First-principles data

H-terminated Ge(110) (one H per surface Ge atom), etch step (*Ge)(*GeH)2GeF + HCl(g) → (*GeH)2GeClF + *GeH (HCl breaking the Ge-Ge back bond), computational cell spanning 1.36 nm² in the surface plane | transition-state theory on HSE06-D3(BJ)//r²SCAN+rVV10 with a ωB97M-V cluster correction (remark: r2SCAN+rVV10 missed its lab check on barriers) | log10 of the rate of crossing the barrier in s⁻¹ (from the gas at 1 Torr, per free site, 25 °C) -26.5 | log10 of the rate of crossing the barrier in s⁻¹ (from the gas at 1 Torr, per free site, 250 °C) -13.7 | log10 of the rate of crossing the barrier in s⁻¹ (from the gas at 1 Torr, per free site, 600 °C) -6.7 | log10 of the rate constant of crossing the barrier in s⁻¹ (from the adsorbed state, 25 °C) -21.8 | log10 of the rate constant of crossing the barrier in s⁻¹ (from the adsorbed state, 250 °C) -7.1 | log10 of the rate constant of crossing the barrier in s⁻¹ (from the adsorbed state, 600 °C) 0.7
α-cristobalite SiO2(101) with 4.9 single silanols per nm², reaction O-GeMe3* + H → O-GeMe2* + CH4 (ligand's removal by a hydrogen atom; following O-H* + GeMe4 → O-GeMe3* + CH4; the grafted Ge is bonded to one O of the surface), 1.63 nm² cell | transition-state theory on HSE06-D3(BJ)//r²SCAN+rVV10 with a CCSD(T) cluster correction (remark: not checked against measurements) | log10 of the rate of crossing the barrier in s⁻¹ (from the gas at 1 Torr, per free site, 100 °C) -7.7 | log10 of the rate of crossing the barrier in s⁻¹ (from the gas at 1 Torr, per free site, 200 °C) -5.0 | log10 of the rate of crossing the barrier in s⁻¹ (from the gas at 1 Torr, per free site, 300 °C) -3.3 | log10 of the rate of crossing the barrier in s⁻¹ (from the gas at 1 Torr, per free site, 400 °C) -2.1